Crystal  System  Theory  Remark  Result
H-terminated Si₀.₅Ge₀.₅(100)-(2×1) with one H per dimer atom  etch step (*Ge)2(*SiH)Ge• + HCl(g) → (*Ge)2(*SiH)GeCl + H(g) (the dangling bond taking Cl from HCl), 1.22 nm² surface cell  transition-state theory on HSE06-D3(BJ)//r2SCAN+rVV10 with a CCSD(T) cluster correction  this method missed its lab check on barriers; one random arrangement of the alloy; semilocal DFT tends to lower or remove radicals' barriers  common logarithm of the rate in s⁻¹ per empty site for crossing the barrier from the gas at 1 Torr and 25 °C -12.5; common logarithm of the rate in s⁻¹ per empty site for crossing the barrier from the gas at 1 Torr and 250 °C -5.2; common logarithm of the rate in s⁻¹ per empty site for crossing the barrier from the gas at 1 Torr and 600 °C -1.2; log10 of the forward rate constant (s⁻¹) at 25 °C, starting from the adsorbed reactant -6.1; log10 of the forward rate constant (s⁻¹) at 250 °C, starting from the adsorbed reactant 2.3
F-covered α-cristobalite SiO₂(101), 4.9 F per nm²  ligand transfer F* + BF2Cl → Cl* + BF3, which hands Cl to a top Si atom (originally bonded to 3 O and 1 F), 1.63 nm² surface cell  transition-state theory on r2SCAN+rVV10  this method missed its lab check on barriers  log10 of the pseudo-first-order rate constant in s⁻¹ per free site, from the gas at 1 Torr and 150 °C -11.5; log10 of the pseudo-first-order rate constant in s⁻¹ per free site, from the gas at 1 Torr and 250 °C -9.1; log10 of the pseudo-first-order rate constant in s⁻¹ per free site, from the gas at 1 Torr and 350 °C -7.5; base-10 logarithm of the forward rate constant in s⁻¹ at 150 °C, with the adsorbed state as the initial state -4.0; base-10 logarithm of the forward rate constant in s⁻¹ at 250 °C, with the adsorbed state as the initial state -1.1; base-10 logarithm of the forward rate constant in s⁻¹ at 350 °C, with the adsorbed state as the initial state 0.8
non-crystalline Si₃N₄ with surface concentrations [NH₂] = 4.3 nm⁻² and [NH] = 4.3 nm⁻²  etch step (*N)3SiF + HCl(g) → (*N)2SiClF + *NH (HCl breaking the Si-N back bond), central Si with r(Si–F) = 1.60 Å and r(Si–N) = 1.73, 1.76, 1.78 Å before reaction, scissile bond 1.73 Å, A_cell = 1.16 nm²  transition-state theory on HSE06-D3(BJ)//r2SCAN+rVV10  r2SCAN+rVV10 missed its lab check on barriers; a higher saddle may lie on the way; a lower path may exist; its edge-sharing tetrahedra may be unusually reactive; one patch of a glass that a learned potential made; one site of one small amorphous model; the surface is metastable, as it has a lower form  common logarithm of the rate in s⁻¹ per empty site for crossing the barrier from the gas at 1 Torr and 250 °C -4.5; common logarithm of the rate in s⁻¹ per empty site for crossing the barrier from the gas at 1 Torr and 600 °C -1.9
hydrogen-passivated silicon (111) surface  reaction CH3(g) + H* → CH4(g) (abstraction by a radical) at a surface Si atom, 1.15 nm² surface cell  transition-state theory on HSE06-D3(BJ)//r2SCAN+rVV10 with a CCSD(T) cluster correction  r2SCAN+rVV10 missed its lab check on barriers  lg(r/s⁻¹) per free surface site, gas → TS, 1 Torr, 400 °C 3.2; lg(r/s⁻¹) per free surface site, gas → TS, 1 Torr, 600 °C 3.5; lg(r/s⁻¹) per free surface site, gas → TS, 1 Torr, 800 °C 3.7; lg(r/s⁻¹) per free surface site, gas → TS, 1 Torr, 1000 °C 3.9
2×1 reconstruction of the clean Ge(001) surface  reaction GeH3CH3(g) → GeH2CH3* + H* (dissociative adsorption) at the two atoms of one dimer (bare Ge and bare Ge), 2.56 nm² surface cell  transition-state theory on r2SCAN+rVV10  this method missed its lab check on barriers  lg(r/s⁻¹) per free surface site, gas → TS, 1 Torr, 300 °C 0.8; lg(r/s⁻¹) per free surface site, gas → TS, 1 Torr, 400 °C 0.9; lg(r/s⁻¹) per free surface site, gas → TS, 1 Torr, 500 °C 1.1; base-10 logarithm of the rate constant (s⁻¹) at 300 °C, with the adsorbed state as the initial state 7.1; base-10 logarithm of the rate constant (s⁻¹) at 400 °C, with the adsorbed state as the initial state 7.9; base-10 logarithm of the rate constant (s⁻¹) at 500 °C, with the adsorbed state as the initial state 8.5